With WC, we obtain for TiNbN2 in P4/mmm an electronic DOS in a window of about ±0.2 eV centered on the Fermi energy of 0.460 states/eV per atom and an average Fermi velocity of 7.771 10⁵ m/s.
With PBEsol, we obtain for the tantalum titanium silicide TaTi₃Si₄ in Pm an electronic DOS in a window of about ±0.2 eV centered on the Fermi energy of 0.476 states/eV per atom.